Formula	Space group	System	Functional	Strain energy E$_s$ [meV atom⁻¹]	Mean in-plane stress σ$_∥$ (positive = tensile) [GPa]
MnP-type NiSi	Pnma	+1% biaxial strain in the (100) plane	DFT-PBEsol	2.248	2.859